Simulation summary

We ran detailed balance with unit sticking on r²SCAN+rVV10//rev-vdW-DF2 on the adsorbed CO2 species on the N-terminated (10-11) facet of ε-phase TaN (remark: the same calculation in rev-vdW-DF2 missed its lab check on binding energies) and found that its common logarithm of the desorption rate coefficient k_des in s⁻¹ at 200 °C is -14.0, its common logarithm of the desorption rate coefficient k_des in s⁻¹ at 300 °C is -8.6 and its common logarithm of the desorption rate coefficient k_des in s⁻¹ at 400 °C is -4.8.
We ran PBE0-D3(BJ)//ωB97X-D3(BJ) on gaseous Ni(NMe2)2 (name: bis(dimethylamido)nickel) (remark: not checked against measurements; a ground state's spin is unsure) and found that its vertical ionization potential is 6.72 eV, its adiabatic IP is 6.64 eV, its vertical EA is 1.09 eV and its EA (adiabatic) is 1.22 eV.